Ag on Ga's site in wurtzite GaN (P63mc) (charge +1, spin 3/2, about C3v symmetry, nucleus: Ga with 4 N at 1.93 to 1.96 Å, 3.24 Å from the atom with the most spin, mean of 3 alike) was studied in PBEsol on HSE06 geometries, where its C$_Q$(⁶⁹Ga) equals 9.42 MHz and its ∫(ρ↑ − ρ↓) dV over the atom's Voronoi cell equals 0.004 electrons. The Cl$_{\mathrm{O}}$–Mg$_{\mathrm{Ga}}$ complex in beta-Ga$_2$O$_3$ (charge +1, spin 1/2, on the O site with 3 Ga at a mean 1.91 Å and the Ga site with 6 O at a mean 2.00 Å, about C1 symmetry, nucleus: Ga with 6 O at 1.93 to 2.09 Å, 2.09 Å from the atom with the most spin) was studied in PBEsol on HSE06 geometries, where its C$_Q$(⁶⁹Ga) equals 11.9 MHz and its ∫(ρ↑ − ρ↓) dV over the atom's Voronoi cell equals -0.005 electrons.